First-principles data

Task: estimate the LDA on r²SCAN+rVV10 geometries result for a free-standing (001) film of 6 cation layers cut from polar orthorhombic (Pca21) ZrO2 (polar axis c, 1×2 cell, with 2 × (OH⁻ added on the positive face and H⁺ added on the negative face), doped with 2 Al for Zr and 1 O vacancy per 53 Å² cell, dopants in the outermost cation layer at the polarization's positive face) (remark: not checked against measurements; includes a lasting rearrangement of the host).
Answer: solution energy (taking up corundum and giving off monoclinic ZrO2) 0.544 eV per Al

Task: estimate the LDA on r²SCAN+rVV10 geometries result for a vacuum-separated HfO2 (101) slab containing 6 cation planes and constructed from the tetragonal structure (space group P42/nmc) (indexed on a 3.6 × 3.6 × 5.2 Å cell, 1×2 cell, bare, doped with 2 Al for Hf and 1 O vacancy per 89 Å² cell, dopants in the middle layers) (remark: not checked against measurements; the doped film is only metastable).
Answer: solution energy (taking up corundum and giving off monoclinic HfO2) 0.884 eV per Al and magnitude of the change on doping in the vacuum-level step 0.17 eV